First-principles data

We ran transition-state theory on optB88-vdW//r2SCAN+rVV10 on bis(ethylbenzene)molybdenum adsorbed on a full inhibitor layer of ethanol (bound by EtOH → C2H5O* + ½ H2; 5.9 per nm²) on clean Mo(110) surface (1.54 nm² cell, gas at 10 Pa) (remark: not checked against measurements; with estimated vibrations) and found that its log₁₀ of the equilibrium fractional surface coverage of the undissociated molecule at 250 °C, reactions excluded is -9.2.
When the etch step (*O)2(*S)SiF + HF(g) + HF(g) → (*O)2SiF2 + *SH + HF(g) (HF breaking the Si-S back bond, with a second HF as the proton's relay; S in place of one of the site's O neighbours) on α-cristobalite SiO2(101) with 4.9 single silanols per nm² (1.63 nm² cell) is calculated with HSE06-D3(BJ)//r2SCAN+rVV10, the calculated HOMO–LUMO gap of the thin slab before the step, including surface states is 6.44 eV, the slab HOMO energy vs. vacuum before the reaction step is -7.87 eV, the E_LUMO − E_vac of the slab before reaction is -1.43 eV, the calculated thin-slab bandgap (transition state, surface states included) is 7.43 eV, the calculated electronic gap of the thin product slab (surface states included, no gas-phase products present) is 6.07 eV and the slab HOMO energy vs. vacuum after reaction, with any gas-phase product removed is -7.41 eV.
When the clean ZrN(100) surface with an adsorbed Mo_5 cluster (lowest form found, unreacted with the surface) is calculated with GGA-PBEsol (remark: the same calculation in r2SCAN+rVV10 missed its lab check), the energy gain per atom on clustering of isolated adatoms (positive if clustering is favorable) is 1.67 eV, the energy to remove one atom from the cluster as an isolated adatom is 1.75 eV, the excess energy per atom relative to the bulk metal is 1.83 eV, the binding energy per atom relative to free atoms (positive = bound) is 5.29 eV and the fragmentation energy, N → 3 + 2 atoms, both fragments adsorbed is 2.83 eV.
When gaseous ReOF2 (name: difluorooxorhenium) is calculated with ωB97X-D3(BJ), the internuclear separation R(Re–O) is 1.646 Å, the centre-to-ligand Re–F distance is 1.845 Å, the bond angle ∠(F–Re–F) is 118 deg and the F–Re–O valence angle is 121 deg.
When an In atom (neighbours O at 2.14, 2.18, 2.19, 2.23, 2.24 and 2.35 Å; nearest metal Ga at 2.96 Å; 4.55 Å from the defect) at interstitial H (charge 0; as H on metal; nearest metals Zn at 1.8 Å, Zn at 1.9 Å, In at 2.5 Å, Ga at 2.8 Å and Zn at 3.4 Å) in a-InGaZnO₄ cooled at a rate of 3 × 10¹² K/s is calculated with LAK on r2SCAN geometries (remark: a learned potential made the glass; the structure isn't a minimum in HSE06; the isotropic part lacks core polarization; this form is never the stable one in HSE06), the ¹¹⁵In Fermi contact hyperfine coupling is -34.4 MHz, the A_min(¹¹⁵In) (hyperfine principal value of smallest magnitude) is -32.5 MHz, the principal hyperfine parameter Aii of ¹¹⁵In (second largest in magnitude) is -35.1 MHz and the principal hyperfine parameter Aii of ¹¹⁵In (largest in magnitude) is -35.7 MHz.
When the reaction Ti(N(CH3)2)3* → Ti(N(CH3)2)2* + N(CH3)2* on Si-terminated C49-TiSi2(021) (axes a < c < b) is calculated with rev-vdW-DF2 (remark: this method puts whole depositions too far uphill), the ΔrE for separately adsorbed species is -0.64 eV.
When the vanadium–ruthenium neutral-atom pair in isolation (lowest electronic state found, the interaction energy over the bare nuclei's repulsion) is calculated with scalar-relativistic r2SCAN (remark: not checked against measurements), the screening function at an interatomic distance of 0.25 Å is 0.178, the screening function at an interatomic distance of 0.3 Å is 0.141, the screening function at an interatomic distance of 0.35 Å is 0.110, the screening function at an interatomic distance of 0.4 Å is 0.0874, the screening function at an interatomic distance of 0.45 Å is 0.0706 and the screening function at an interatomic distance of 0.5 Å is 0.0576.
When a Zn atom (bonded to 4 O; 2.68 Å from the defect) (the higher in shift of 2 such) at interstitial H (charge +1; as a hydroxyl; nearest metals Zn at 2.5 Å, Zn at 2.5 Å, Zn at 2.5 Å, Zn at 2.6 Å and Zn at 2.7 Å) in a-In-Zn-O (cation ratio In:Zn = 1:3) is calculated with r²SCAN (remark: not checked against measurements; a learned potential made the glass; without the cell's charged background, about 0.2 eV higher per unit of positive charge; with the core hole its sign may differ), the Zn 1s XPS binding energy shift (initial-state approximation) referenced to the mean of all Zn sites in the defect-free film is 0.43 eV and the initial-state ΔBE(Zn 1s) vs. the same atom without the defect is 0.09 eV.
When dissociative ionization of gaseous RuBr₂(CO) into RuBr(CO) + Br⁺ + 2 e⁻ by electron impact is calculated with PBE0-D3(BJ)//ωB97X-D3(BJ) (remark: not checked against measurements; a ground state's spin is unsure), the 0 K thermochemical threshold energy is 14.72 eV.
When an In atom (with a share of the trapped electrons; neighbours O at 2.07, 2.11, 2.16 and 2.29 Å; nearest metal Zn at 2.69 Å; 2.02 Å from the defect) at an O vacancy (charge 0; the missing O was bonded to 2 In and 2 Zn; nearest metals Zn at 1.7 Å, In at 1.8 Å, In at 2.0 Å, Zn at 2.4 Å and Zn at 3.1 Å) in amorphous In-Ga-Zn oxide (In:Ga:Zn = 5:1:6) is calculated with LAK ΔSCF on r2SCAN geometries (remark: not checked against measurements; a learned potential made the glass), the ΔEB(In 3d) with respect to the pristine-film In average is 0.08 eV.
When the gas-phase reaction VEt4 + H2O → VEt3(OH) + C2H6 is calculated with PBE0-D3(BJ) (remark: not checked against measurements; the barrier from the reactants' complex may be much higher), the single-step enthalpy of the transition state relative to separated reactants at 298 K is 28.2 kJ/mol and the entropy of activation at 298 K and 1 bar (elementary step, from separated reactants) is -168 J/(mol K).
When a ferroelectric Pca2_1 Hf₀.₅Zr₀.₅O₂(001) film sandwiched between Ir(110) electrodes under short-circuit conditions (8 cation planes thick, ordered alloy, fcc Ir strained to fit the film, abrupt single-domain model, polarization counted from cubic fluorite, polarized from bottom to top, with one O moved from the film's outermost layer into the electrode at the top interface, one per 79 Å², neutral cell, planes counted from the interface that the polarization points away from) is calculated with r2SCAN+rVV10 (remark: not checked against measurements; an electrode reconstructed; the defect is spread over several sites), the layer-resolved density of states at EF for cation layer 7 is 0.0042 per eV per cation and the layer-resolved density of states at EF for cation layer 8 is 0.084 per eV per cation.